Computed values

[HSE06] BiYAg2S4 (space group R-3m): calculated lowest direct bandgap = 2.04 eV